Simulation summary

DFT-r2SCAN gives Cs<sub>2</sub>I<sub>2</sub>OS<sub>5</sub> [No. 8] a formation energy of -0.28 eV/atom.
PET-OMat-S (machine-learned potential) predicts that PdNi5 [Cmmm] has a formation energy of 0.02 eV/atom.
revTPSS predicts that AgSSeY [No. 8] (remark: doubtful: it includes the strain energy of another functional's geometry) has a formation energy of -1.28 eV/atom.
SCAN+rVV10 gives InNaO<sub>2</sub> [No. 122] (remark: doubtful: it relaxed to a cell whose proportions differ from the given one's by over 8%) a formation energy of -1.76 eV/atom.
MS-PBEl gives K2AuBr2Cl2 [Cmmm] a formation energy of -1.17 eV/atom.
r²SCAN+D3(BJ)-ATM predicts that Br<sub>6</sub>InLiNa<sub>2</sub> [No. 146] has a formation energy of -1.64 eV/atom.
PET-OMAD-S (machine-learned potential) gives BaAg3Ge [I4mm] a formation energy of -0.24 eV/atom.
As measured, MgO4S (Cmcm) has a formation enthalpy of -1284.9 kJ/mol (298 K). r²SCAN+D4 gives alpha-MgO<sub>4</sub>S (remark: doubtful: it includes the strain energy of another functional's geometry) a formation energy of -2.24 eV/atom.
DFT-r2SCAN gives Sc3TiGa2Co6 [Immm] a formation energy of -0.32 eV/atom.
DFT (LDA) predicts that CsGaSe<sub>2</sub> [No. 5] (remark: doubtful) has a formation energy of -1.01 eV/atom.
r²SCAN+D3(BJ) predicts that Lu<sub>6</sub>O<sub>12</sub>W [No. 148] has a formation energy of -3.64 eV/atom.
DFT-PBEsol predicts that Y2TaNbSe8 [C2] has a formation energy of -1.11 eV/atom.
DFT-PBEsol predicts that ClCsLi<sub>2</sub>Se [No. 107] has a formation energy of -1.52 eV/atom.
MACE-MPA-0 (machine-learned potential) gives Mg9CdIn2 [P-3m1] a formation energy of -0.07 eV/atom.
RPA@r²SCAN gives C<sub>2</sub>CoY [No. 38] a formation energy of -0.39 eV/atom.
MS2 gives Ag<sub>2</sub>AsCuS<sub>4</sub> [No. 82] (remark: doubtful: it includes the strain energy of another functional's geometry) a formation energy of -0.07 eV/atom.
SOGGA predicts that Cu<sub>3</sub>InO<sub>6</sub>Y<sub>2</sub> [No. 12] (remark: doubtful: it includes the strain energy of another functional's geometry) has a formation energy of -1.93 eV/atom.
r²SCAN+D3(BJ) predicts that Ag<sub>2</sub>BaS<sub>3</sub>SeSi [No. 8] (remark: doubtful: it includes the strain energy of another functional's geometry) has a formation energy of -1.06 eV/atom.
vdW-DF3-opt1 gives YOsGe3 [I4mm] a formation energy of -0.43 eV/atom.
DFT (LDA) gives CoNiGeSi3 [R3m] (remark: doubtful: it includes the strain energy of another functional's geometry) a formation energy of -0.47 eV/atom.
DFT-r2SCAN predicts that AlCaRh [No. 189] has a formation energy of -0.65 eV/atom.
PET-OMAD-S (machine-learned potential) predicts that AsBa [No. 12] has a formation energy of -1.01 eV/atom.
PBEsol+D3 gives HgPAs [R3m] (remark: doubtful: it includes the strain energy of another functional's geometry) a formation energy of 0.09 eV/atom.
DFT (LDA) gives LiReCl6 [C2/m] (remark: doubtful: it includes the strain energy of another functional's geometry) a formation energy of -1.04 eV/atom.
r²SCAN+D3(BJ)-ATM gives HfZrGe [P4/nmm] a formation energy of -0.66 eV/atom.
AM05 gives Mn<sub>3</sub>Pb [No. 221] (remark: not the ground state; doubtful: it includes the strain energy of another functional's geometry) a formation energy of 0.75 eV/atom.
r²SCAN+SOC gives AlN<sub>3</sub>PSb<sub>3</sub> [No. 156] a formation energy of 0.18 eV/atom.
WC predicts that AuGeHf<sub>4</sub>N<sub>2</sub> [No. 187] (remark: doubtful: it includes the strain energy of another functional's geometry) has a formation energy of -1.21 eV/atom.
r²SCAN+D3(BJ) gives GaPOSeS2 [P1] (remark: doubtful: it includes the strain energy of another functional's geometry) a formation energy of -0.90 eV/atom.
DFT-HSE06 predicts that BaCa<sub>6</sub>KLa<sub>3</sub>Sr [No. 107] has a formation energy of 0.11 eV/atom.
LAK predicts that Hf2WC3 [P-3m1] (remark: doubtful: it includes the strain energy of another functional's geometry) has a formation energy of -0.68 eV/atom.
DFT-HSE06 predicts that Ge<sub>2</sub>Si<sub>3</sub> [No. 194] has a formation energy of 0.46 eV/atom.